Relaxed structures from a DFT study of Al(iPr-amd)(CH3)2 adsorbed on Al/Cu-terminated η2-CuAl(001) (axes b < c < a)

They can include metastable forms and reference structures, such as a clean host or a free molecule. Learned potentials proposed many of the starting structures, and made any amorphous part.

A slab (Al73C10Cu66H23N2), relaxed in rev-vdW-DF2 with the first 96 atoms held:
174
Lattice="12.7364 0 0 -3.9308 11.6078 0 0 0 30" pbc="T T F"
Al 2.988 1.012 6
Al 9.356 1.012 6
Cu 0.957 2.48 6.026
Cu 7.325 2.48 6.026
Al 1.677 4.881 6
Al 8.045 4.881 6
Cu -0.354 6.35 6.026
Cu 6.015 6.35 6.026
Al 0.367 8.75 6
Al 6.735 8.75 6
Cu -1.664 10.219 6.026
Cu 4.704 10.219 6.026
Al 0.236 0.08 6.053
Al 6.604 0.08 6.053
Al -1.074 3.949 6.053
Al 5.294 3.949 6.053
Al -2.385 7.819 6.053
Al 3.984 7.819 6.053
Cu 3.058 3.192 7.314
Cu 9.426 3.192 7.314
Cu 1.748 7.061 7.314
Cu 8.116 7.061 7.314
Cu 0.438 10.931 7.314
Cu 6.806 10.931 7.314
Cu 5.284 1.789 7.399
Cu 11.652 1.789 7.399
Cu 3.973 5.659 7.399
Cu 10.341 5.659 7.399
Cu 2.663 9.528 7.399
Cu 9.031 9.528 7.399
Al 0.909 2.464 8.638
Al 7.277 2.464 8.638
Al -0.401 6.334 8.638
Al 5.967 6.334 8.638
Al -1.711 10.203 8.638
Al 4.657 10.203 8.638
Al 3.487 1.181 8.86
Al 9.855 1.181 8.86
Al 2.177 5.05 8.86
Al 8.545 5.05 8.86
Al 0.866 8.919 8.86
Al 7.235 8.919 8.86
Al 4.754 3.767 9.083
Al 11.123 3.767 9.083
Al 3.444 7.636 9.083
Al 9.812 7.636 9.083
Al 2.134 11.505 9.083
Al 8.502 11.505 9.083
Cu 1.69 0.572 10.321
Cu 8.059 0.572 10.321
Cu 0.38 4.442 10.321
Cu 6.748 4.442 10.321
Cu -0.93 8.311 10.321
Cu 5.438 8.311 10.321
Cu 2.605 3.039 10.406
Cu 8.974 3.039 10.406
Cu 1.295 6.908 10.406
Cu 7.663 6.908 10.406
Cu -0.015 10.777 10.406
Cu 6.353 10.777 10.406
Al 3.986 1.35 11.72
Al 10.354 1.35 11.72
Al 0.37 2.282 11.668
Al 6.738 2.282 11.668
Cu 4.707 3.75 11.694
Cu 11.075 3.75 11.694
Al 2.676 5.219 11.72
Al 9.044 5.219 11.72
Al -0.941 6.151 11.668
Al 5.427 6.151 11.668
Cu 3.397 7.62 11.694
Cu 9.765 7.62 11.694
Al 1.366 9.088 11.72
Al 7.734 9.088 11.72
Al -2.251 10.02 11.668
Al 4.117 10.02 11.668
Cu 2.086 11.489 11.694
Cu 8.455 11.489 11.694
Cu 1.75 0.593 12.982
Cu 8.119 0.593 12.982
Cu 0.44 4.462 12.982
Cu 6.808 4.462 12.982
Cu -0.87 8.331 12.982
Cu 5.498 8.331 12.982
Cu 2.666 3.059 13.067
Cu 9.034 3.059 13.067
Cu 1.355 6.928 13.067
Cu 7.723 6.928 13.067
Cu 0.045 10.798 13.067
Cu 6.413 10.798 13.067
Al 4.659 3.734 14.305
Al 11.028 3.734 14.305
Al 3.349 7.604 14.305
Al 9.717 7.604 14.305
Al 2.039 11.473 14.305
Al 8.407 11.473 14.305
Al 7.211 2.443 14.536
Al -1.795 10.18 14.512
Al 4.601 10.18 14.546
Al 0.9 2.47 14.625
Al -0.431 6.302 14.581
Al 5.901 6.308 14.556
Al 3.451 1.134 14.731
Al 0.811 8.94 14.728
Al 9.799 1.167 14.772
Al 2.109 5.027 14.797
Al 8.479 5.026 14.781
Al 7.162 8.893 14.787
Cu 5.434 1.849 16.067
Cu 11.816 1.847 16.105
Cu 4.102 5.698 16.086
Cu 10.502 5.71 16.086
Cu -1.393 8.137 16.136
Cu 2.823 9.57 16.065
Cu 9.179 9.581 16.069
Cu 1.208 0.439 16.18
Cu 7.591 0.41 16.155
Cu -0.104 4.263 16.211
Cu 6.253 4.283 16.183
Cu 4.951 8.137 16.19
Al 3.906 3.488 17.136
Al 10.339 3.501 17.127
Al 2.621 7.337 17.149
Al 9.018 7.373 17.118
Al 7.718 11.236 17.133
Al 1.386 11.252 17.144
Cu 3.326 1.124 17.206
Cu 0.716 8.878 17.208
Al -1.263 10.341 17.211
Cu 9.685 1.117 17.282
Al 7.691 2.606 17.292
Cu 8.372 4.995 17.297
Al 6.364 6.466 17.342
Cu 7.06 8.861 17.306
Al 5.06 10.339 17.329
Cu 1.949 4.954 17.353
Al -0.057 6.507 17.486
Al 1.232 2.527 17.693
H 2.711 1.044 19.283
H -1.624 6.948 19.331
Al 0.7 4.91 19.505
N 0.968 2.058 19.617
C -0.577 6.714 19.584
H -3.153 10.957 19.585
H -0.032 7.658 19.737
H 9.772 2.297 19.808
C 1.985 1.097 20.127
N -0.64 3.611 20.135
H 10.458 4.838 20.054
H -1.527 10.59 20.203
C -2.4 11.254 20.332
C -0.08 2.421 20.378
H 8.697 3.494 20.543
H -0.641 6.258 20.587
C 9.66 2.975 20.668
C 10.785 4.022 20.719
H 2.957 4.88 20.793
H 11.624 0.652 21.025
H 3.242 2.619 21.028
C 1.959 5.301 20.984
H 2.087 6.393 21.075
C 2.788 1.657 21.3
H -2.811 11.053 21.331
C 12.153 1.511 21.469
H 3.597 0.955 21.556
H 9.591 2.366 21.579
H 1.607 4.918 21.957
H 0.253 1.118 22.053
C 10.911 4.609 22.134
H 2.181 1.814 22.205
H 11.479 2.022 22.154
H -1.026 5.359 22.214
H 9.963 5.093 22.412
H 11.121 3.832 22.883

A slab (Al73C10Cu66H23N2), relaxed in rev-vdW-DF2 with the first 96 atoms held:
174
Lattice="12.7364 0 0 -3.9308 11.6078 0 0 0 30" pbc="T T F"
Al 2.988 1.012 6
Al 9.356 1.012 6
Cu 0.957 2.48 6.026
Cu 7.325 2.48 6.026
Al 1.677 4.881 6
Al 8.045 4.881 6
Cu -0.354 6.35 6.026
Cu 6.015 6.35 6.026
Al 0.367 8.75 6
Al 6.735 8.75 6
Cu -1.664 10.219 6.026
Cu 4.704 10.219 6.026
Al 0.236 0.08 6.053
Al 6.604 0.08 6.053
Al -1.074 3.949 6.053
Al 5.294 3.949 6.053
Al -2.385 7.819 6.053
Al 3.984 7.819 6.053
Cu 3.058 3.192 7.314
Cu 9.426 3.192 7.314
Cu 1.748 7.061 7.314
Cu 8.116 7.061 7.314
Cu 0.438 10.931 7.314
Cu 6.806 10.931 7.314
Cu 5.284 1.789 7.399
Cu 11.652 1.789 7.399
Cu 3.973 5.659 7.399
Cu 10.341 5.659 7.399
Cu 2.663 9.528 7.399
Cu 9.031 9.528 7.399
Al 0.909 2.464 8.638
Al 7.277 2.464 8.638
Al -0.401 6.334 8.638
Al 5.967 6.334 8.638
Al -1.711 10.203 8.638
Al 4.657 10.203 8.638
Al 3.487 1.181 8.86
Al 9.855 1.181 8.86
Al 2.177 5.05 8.86
Al 8.545 5.05 8.86
Al 0.866 8.919 8.86
Al 7.235 8.919 8.86
Al 4.754 3.767 9.083
Al 11.123 3.767 9.083
Al 3.444 7.636 9.083
Al 9.812 7.636 9.083
Al 2.134 11.505 9.083
Al 8.502 11.505 9.083
Cu 1.69 0.572 10.321
Cu 8.059 0.572 10.321
Cu 0.38 4.442 10.321
Cu 6.748 4.442 10.321
Cu -0.93 8.311 10.321
Cu 5.438 8.311 10.321
Cu 2.605 3.039 10.406
Cu 8.974 3.039 10.406
Cu 1.295 6.908 10.406
Cu 7.663 6.908 10.406
Cu -0.015 10.777 10.406
Cu 6.353 10.777 10.406
Al 3.986 1.35 11.72
Al 10.354 1.35 11.72
Al 0.37 2.282 11.668
Al 6.738 2.282 11.668
Cu 4.707 3.75 11.694
Cu 11.075 3.75 11.694
Al 2.676 5.219 11.72
Al 9.044 5.219 11.72
Al -0.941 6.151 11.668
Al 5.427 6.151 11.668
Cu 3.397 7.62 11.694
Cu 9.765 7.62 11.694
Al 1.366 9.088 11.72
Al 7.734 9.088 11.72
Al -2.251 10.02 11.668
Al 4.117 10.02 11.668
Cu 2.086 11.489 11.694
Cu 8.455 11.489 11.694
Cu 1.75 0.593 12.982
Cu 8.119 0.593 12.982
Cu 0.44 4.462 12.982
Cu 6.808 4.462 12.982
Cu -0.87 8.331 12.982
Cu 5.498 8.331 12.982
Cu 2.666 3.059 13.067
Cu 9.034 3.059 13.067
Cu 1.355 6.928 13.067
Cu 7.723 6.928 13.067
Cu 0.045 10.798 13.067
Cu 6.413 10.798 13.067
Al 4.659 3.734 14.305
Al 11.028 3.734 14.305
Al 3.349 7.604 14.305
Al 9.717 7.604 14.305
Al 2.039 11.473 14.305
Al 8.407 11.473 14.305
Al 0.86 2.444 14.551
Al 7.265 2.499 14.609
Al -0.467 6.315 14.555
Al 5.896 6.308 14.551
Al -1.772 10.176 14.551
Al 4.659 10.171 14.601
Al 9.847 1.177 14.673
Al 3.439 1.15 14.751
Al 2.109 5.032 14.777
Al 8.461 5.062 14.793
Al 0.804 8.904 14.761
Al 7.179 8.865 14.777
Cu 7.638 0.438 15.99
Cu 2.799 9.613 16.043
Cu 5.451 1.805 16.054
Cu 11.816 1.84 16.058
Cu 4.125 5.71 16.082
Cu 10.476 5.704 16.093
Cu 9.17 9.57 16.085
Cu 1.223 0.393 16.165
Cu 6.275 4.21 16.242
Cu -0.106 4.281 16.184
Cu -1.411 8.155 16.187
Cu 4.923 8.203 16.237
Cu 9.685 1.108 17.129
Al 3.955 3.473 17.075
Al 10.263 3.464 17.099
Al 2.667 7.39 17.131
Al 8.986 7.353 17.142
Al 7.663 11.222 17.108
Cu 3.362 1.1 17.248
Al 1.325 2.58 17.324
Cu 8.333 4.912 17.324
Cu 2.004 4.991 17.292
Al 0.02 6.495 17.324
Al 6.359 6.465 17.3
Cu 0.733 8.904 17.268
Cu 6.996 8.898 17.29
Al -1.197 10.372 17.285
Al 1.652 11.344 17.48
Al 4.784 10.458 17.621
Al 7.555 2.322 17.689
H 3.643 8.624 19.229
C 6.559 0.034 19.294
H 5.485 3.843 19.274
N 3.905 10.73 19.441
N 7.194 1.459 19.478
H 10.942 1.755 19.498
H 4.515 2.401 19.698
H 6.091 9.307 19.69
H 7.831 4.115 19.969
C 3.912 9.335 20.044
H 11.247 0.11 20.069
C 5.281 3.099 20.065
H 1.055 10.409 20.117
H 4.674 0.517 20.214
C 10.645 1.018 20.257
C 1.536 11.373 20.328
Al 8.717 0.568 20.441
C 6.576 2.404 20.491
C 5.356 9.039 20.467
H 5.477 7.962 20.663
C 7.612 3.477 20.843
H 4.856 3.644 20.923
H 1.943 8.885 20.939
H 10.969 1.411 21.239
H 8.564 3.054 21.197
C 2.997 8.972 21.22
H 6.366 1.827 21.404
H 5.609 9.586 21.389
H 1.866 11.375 21.376
H 7.22 4.126 21.641
H 3.316 7.979 21.573
H 3.097 9.671 22.06
C 8.362 0.458 22.401
H 7.346 0.213 22.745
H 5.104 11.311 22.845
H 8.638 1.412 22.884

A slab (Al73C10Cu66H23N2), relaxed in rev-vdW-DF2 with the first 96 atoms held:
174
Lattice="12.7364 0 0 -3.9308 11.6078 0 0 0 30" pbc="T T F"
Al 2.988 1.012 6
Al 9.356 1.012 6
Cu 0.957 2.48 6.026
Cu 7.325 2.48 6.026
Al 1.677 4.881 6
Al 8.045 4.881 6
Cu -0.354 6.35 6.026
Cu 6.015 6.35 6.026
Al 0.367 8.75 6
Al 6.735 8.75 6
Cu -1.664 10.219 6.026
Cu 4.704 10.219 6.026
Al 0.236 0.08 6.053
Al 6.604 0.08 6.053
Al -1.074 3.949 6.053
Al 5.294 3.949 6.053
Al -2.385 7.819 6.053
Al 3.984 7.819 6.053
Cu 3.058 3.192 7.314
Cu 9.426 3.192 7.314
Cu 1.748 7.061 7.314
Cu 8.116 7.061 7.314
Cu 0.438 10.931 7.314
Cu 6.806 10.931 7.314
Cu 5.284 1.789 7.399
Cu 11.652 1.789 7.399
Cu 3.973 5.659 7.399
Cu 10.341 5.659 7.399
Cu 2.663 9.528 7.399
Cu 9.031 9.528 7.399
Al 0.909 2.464 8.638
Al 7.277 2.464 8.638
Al -0.401 6.334 8.638
Al 5.967 6.334 8.638
Al -1.711 10.203 8.638
Al 4.657 10.203 8.638
Al 3.487 1.181 8.86
Al 9.855 1.181 8.86
Al 2.177 5.05 8.86
Al 8.545 5.05 8.86
Al 0.866 8.919 8.86
Al 7.235 8.919 8.86
Al 4.754 3.767 9.083
Al 11.123 3.767 9.083
Al 3.444 7.636 9.083
Al 9.812 7.636 9.083
Al 2.134 11.505 9.083
Al 8.502 11.505 9.083
Cu 1.69 0.572 10.321
Cu 8.059 0.572 10.321
Cu 0.38 4.442 10.321
Cu 6.748 4.442 10.321
Cu -0.93 8.311 10.321
Cu 5.438 8.311 10.321
Cu 2.605 3.039 10.406
Cu 8.974 3.039 10.406
Cu 1.295 6.908 10.406
Cu 7.663 6.908 10.406
Cu -0.015 10.777 10.406
Cu 6.353 10.777 10.406
Al 3.986 1.35 11.72
Al 10.354 1.35 11.72
Al 0.37 2.282 11.668
Al 6.738 2.282 11.668
Cu 4.707 3.75 11.694
Cu 11.075 3.75 11.694
Al 2.676 5.219 11.72
Al 9.044 5.219 11.72
Al -0.941 6.151 11.668
Al 5.427 6.151 11.668
Cu 3.397 7.62 11.694
Cu 9.765 7.62 11.694
Al 1.366 9.088 11.72
Al 7.734 9.088 11.72
Al -2.251 10.02 11.668
Al 4.117 10.02 11.668
Cu 2.086 11.489 11.694
Cu 8.455 11.489 11.694
Cu 1.75 0.593 12.982
Cu 8.119 0.593 12.982
Cu 0.44 4.462 12.982
Cu 6.808 4.462 12.982
Cu -0.87 8.331 12.982
Cu 5.498 8.331 12.982
Cu 2.666 3.059 13.067
Cu 9.034 3.059 13.067
Cu 1.355 6.928 13.067
Cu 7.723 6.928 13.067
Cu 0.045 10.798 13.067
Cu 6.413 10.798 13.067
Al 4.659 3.734 14.305
Al 11.028 3.734 14.305
Al 3.349 7.604 14.305
Al 9.717 7.604 14.305
Al 2.039 11.473 14.305
Al 8.407 11.473 14.305
Al 7.224 2.449 14.546
Al -1.791 10.168 14.51
Al 4.602 10.178 14.544
Al 0.848 2.499 14.592
Al -0.395 6.278 14.644
Al 5.909 6.312 14.56
Al 3.455 1.134 14.727
Al 0.804 8.931 14.737
Al 9.794 1.161 14.766
Al 2.119 5.028 14.769
Al 8.483 5.029 14.77
Al 7.163 8.898 14.784
Cu 1.227 0.423 16.116
Cu 7.593 0.409 16.148
Cu 5.443 1.841 16.056
Cu 11.795 1.848 16.072
Cu 4.109 5.706 16.085
Cu 10.488 5.704 16.091
Cu 2.815 9.574 16.055
Cu 9.181 9.577 16.073
Cu 6.249 4.274 16.178
Cu -1.392 8.13 16.152
Cu 4.946 8.14 16.183
Cu -0.163 4.278 16.462
Al 3.95 3.489 17.147
Al 2.59 7.354 17.1
Al 8.988 7.355 17.08
Al 7.713 11.232 17.117
Cu 3.374 1.094 17.219
Al 10.302 3.492 17.184
Cu 0.704 8.889 17.232
Al -1.27 10.36 17.218
Al 1.413 11.25 17.166
Cu 9.68 1.105 17.276
Al 7.682 2.594 17.32
Cu 1.975 4.988 17.286
Cu 8.341 4.99 17.274
Cu 7.053 8.859 17.304
Al 5.05 10.333 17.33
Al 1.365 2.484 17.449
Al 6.344 6.463 17.35
Al -0.113 6.565 17.654
H -2.15 7.775 18.975
Al -0.017 4.001 19.072
H 0.132 1.229 19.428
H 1.857 1.654 19.641
C 0.837 2.063 19.56
N -0.552 6.676 19.614
H 10.055 4.131 19.659
H 3.449 6.179 19.76
H 10.754 2.534 20.005
C 10.973 3.613 19.975
C -1.666 7.602 19.957
H -0.364 9.369 19.974
H 2.619 3.907 20.21
H -2.097 9.701 20.189
N 0.986 5.131 20.282
H 9.589 6.059 20.373
C 0.356 6.283 20.53
C -1.284 9.005 20.456
H 0.629 2.477 20.564
C 3.382 5.788 20.787
C 2.285 4.723 20.875
C 10.015 6.949 20.851
H 11.164 3.945 21.015
H 4.352 5.329 21.032
H 9.196 7.663 21.028
H 3.229 6.63 21.475
H 1.07 8.076 21.484
H -1.16 9.059 21.546
H 10.425 6.654 21.83
C 0.644 7.101 21.761
H 1.336 3.395 22.337
C 2.163 4.116 22.281
H -0.286 7.29 22.312
H 1.332 6.589 22.434
H 3.094 3.584 22.528
H 2 4.873 23.06

A slab (Al73C10Cu66H23N2), relaxed in rev-vdW-DF2 with the first 96 atoms held:
174
Lattice="12.7364 0 0 -3.9308 11.6078 0 0 0 30" pbc="T T F"
Al 2.988 1.012 6
Al 9.356 1.012 6
Cu 0.957 2.48 6.026
Cu 7.325 2.48 6.026
Al 1.677 4.881 6
Al 8.045 4.881 6
Cu -0.354 6.35 6.026
Cu 6.015 6.35 6.026
Al 0.367 8.75 6
Al 6.735 8.75 6
Cu -1.664 10.219 6.026
Cu 4.704 10.219 6.026
Al 0.236 0.08 6.053
Al 6.604 0.08 6.053
Al -1.074 3.949 6.053
Al 5.294 3.949 6.053
Al -2.385 7.819 6.053
Al 3.984 7.819 6.053
Cu 3.058 3.192 7.314
Cu 9.426 3.192 7.314
Cu 1.748 7.061 7.314
Cu 8.116 7.061 7.314
Cu 0.438 10.931 7.314
Cu 6.806 10.931 7.314
Cu 5.284 1.789 7.399
Cu 11.652 1.789 7.399
Cu 3.973 5.659 7.399
Cu 10.341 5.659 7.399
Cu 2.663 9.528 7.399
Cu 9.031 9.528 7.399
Al 0.909 2.464 8.638
Al 7.277 2.464 8.638
Al -0.401 6.334 8.638
Al 5.967 6.334 8.638
Al -1.711 10.203 8.638
Al 4.657 10.203 8.638
Al 3.487 1.181 8.86
Al 9.855 1.181 8.86
Al 2.177 5.05 8.86
Al 8.545 5.05 8.86
Al 0.866 8.919 8.86
Al 7.235 8.919 8.86
Al 4.754 3.767 9.083
Al 11.123 3.767 9.083
Al 3.444 7.636 9.083
Al 9.812 7.636 9.083
Al 2.134 11.505 9.083
Al 8.502 11.505 9.083
Cu 1.69 0.572 10.321
Cu 8.059 0.572 10.321
Cu 0.38 4.442 10.321
Cu 6.748 4.442 10.321
Cu -0.93 8.311 10.321
Cu 5.438 8.311 10.321
Cu 2.605 3.039 10.406
Cu 8.974 3.039 10.406
Cu 1.295 6.908 10.406
Cu 7.663 6.908 10.406
Cu -0.015 10.777 10.406
Cu 6.353 10.777 10.406
Al 3.986 1.35 11.72
Al 10.354 1.35 11.72
Al 0.37 2.282 11.668
Al 6.738 2.282 11.668
Cu 4.707 3.75 11.694
Cu 11.075 3.75 11.694
Al 2.676 5.219 11.72
Al 9.044 5.219 11.72
Al -0.941 6.151 11.668
Al 5.427 6.151 11.668
Cu 3.397 7.62 11.694
Cu 9.765 7.62 11.694
Al 1.366 9.088 11.72
Al 7.734 9.088 11.72
Al -2.251 10.02 11.668
Al 4.117 10.02 11.668
Cu 2.086 11.489 11.694
Cu 8.455 11.489 11.694
Cu 1.75 0.593 12.982
Cu 8.119 0.593 12.982
Cu 0.44 4.462 12.982
Cu 6.808 4.462 12.982
Cu -0.87 8.331 12.982
Cu 5.498 8.331 12.982
Cu 2.666 3.059 13.067
Cu 9.034 3.059 13.067
Cu 1.355 6.928 13.067
Cu 7.723 6.928 13.067
Cu 0.045 10.798 13.067
Cu 6.413 10.798 13.067
Al 4.659 3.734 14.305
Al 11.028 3.734 14.305
Al 3.349 7.604 14.305
Al 9.717 7.604 14.305
Al 2.039 11.473 14.305
Al 8.407 11.473 14.305
Al 0.85 2.436 14.543
Al 7.193 2.437 14.515
Al 5.896 6.328 14.538
Al -0.46 6.312 14.551
Al -1.781 10.184 14.556
Al 4.667 10.196 14.635
Al 9.805 1.196 14.724
Al 7.207 8.876 14.731
Al 3.421 1.154 14.787
Al 2.113 5.025 14.777
Al 8.472 5.023 14.782
Al 0.803 8.905 14.779
Cu 5.441 1.837 16.082
Cu 11.821 1.8 16.059
Cu 4.13 5.709 16.076
Cu 10.487 5.707 16.079
Cu 2.819 9.585 16.094
Cu 9.165 9.621 16.103
Cu 1.195 0.406 16.208
Cu 7.59 0.366 16.184
Cu -0.099 4.268 16.168
Cu 6.278 4.285 16.162
Cu -1.413 8.151 16.167
Cu 4.936 8.199 16.215
Al 10.349 3.475 17.123
Al 2.619 7.354 17.065
Al 9.028 7.396 17.131
Cu 9.69 1.099 17.18
Al 3.989 3.506 17.159
Cu 7.048 8.904 17.2
Al 1.361 11.237 17.155
Cu 3.328 1.123 17.302
Al 1.329 2.601 17.313
Al 7.717 2.599 17.252
Cu 2.007 4.984 17.293
Cu 8.387 4.993 17.305
Al -0.006 6.462 17.337
Al 6.406 6.5 17.269
Cu 0.685 8.861 17.29
Al -1.301 10.341 17.332
Al 7.784 11.258 17.497
Al 5.072 10.382 17.726
H 4.73 8.15 19.004
Al 10.505 1.124 19.418
H 8.556 10.325 19.442
N 4.674 10.089 19.646
H -0.435 2.945 19.727
C 8.189 11.335 19.7
H 6.502 1.586 19.777
H 2.349 8.642 19.899
H 0.253 0.338 19.981
C 4.541 8.638 19.977
H 3.094 7.051 20.149
C 11.384 2.684 20.285
H 10.781 3.604 20.349
N 8.94 0.642 20.45
H 8.692 2.676 20.367
C 3.165 8.117 20.421
H 6.654 8.422 20.426
C 4.456 11.034 20.575
H 7.603 11.125 20.622
C 6.77 1.929 20.79
H 6.434 2.973 20.884
C 5.684 8.176 20.884
C 8.286 1.869 21.004
H 5.638 7.083 21.014
H 11.707 2.431 21.311
H 6.199 1.332 21.514
H 2.991 8.184 21.503
H 2.566 10.5 21.491
C 3.6 10.728 21.783
H 5.645 8.636 21.883
H 3.997 9.848 22.303
C 8.703 2.224 22.437
H 3.6 11.554 22.493
H 9.79 2.135 22.562
H 8.422 3.266 22.649
H 8.217 1.592 23.193
